First-principles data

Task: estimate the r²SCAN+D4 result for lanthanum sulfide bromide (LaSBr) (P2₁/c).
Answer: reaction energy for loss of bromine as a solid 2.44 eV per Br atom and weight loss as bromine in the first decomposition step 31.9 %

Q: What does r²SCAN+rVV10 give for Fe₂HfBr₁₀ (C2/m)?
A: The reaction energy for loss of bromine as a solid is 0.51 eV per Br atom and the weight loss as bromine in the first decomposition step is 7.3 %.

Task: estimate the r²SCAN+rVV10 result for La₂Ru₂Br (P6̄m2) (species: Br).
Answer: reaction energy for loss of bromine as a solid 3.16 eV per Br atom and weight loss as bromine in the first decomposition step 14.3 %

Task: estimate the r²SCAN+rVV10 result for Ba3PdBr4 (I4/mcm) (remark: the crystal is unstable).
Answer: reaction energy for loss of bromine as a solid 2.93 eV per Br atom

Q: What does rev-vdW-DF2 give for PtSe₂Br₆ (P1̄) (remark: the crystal is unstable)?
A: The reaction energy for loss of bromine as a solid is -0.02 eV per Br atom.